When a pair made of a C-on-N substitution and a P-on-Si substitution in β-silicon nitride (charge +1, spin 1/2, on the N site with 3 Si at a mean 1.73 Å, about Cs symmetry, nucleus: N with 3 Si at 1.73 to 1.75 Å, 2.82 Å from the atom with the most spin, mean of 2 alike) is calculated with DD-PBE0 on HSE06 geometries, the isotropic hyperfine parameter A_iso of ¹⁴N is 7.42 MHz, the ¹⁴N anisotropic hyperfine constant b (A∥ = a + 2b) is 3.99 MHz, the ¹⁴N quadrupole coupling constant e²qQ/h is -1.83 MHz and the net unpaired spin inside the atomic Voronoi polyhedron is 0.070 electrons.